DFT results

- Sn₃ZnO₄ (Pmm2, No. 25), -2.25% (001) biaxial strain: PBE+D3(BJ) volume 16.7 Å³/atom